Simulation summary

tr3-CaSi$_{2}$ by DFT (r2SCAN) => smallest silicon–silicon separation d$_{min}$ 2.41 Å, distance between the nearest calcium and silicon atoms 3.09 Å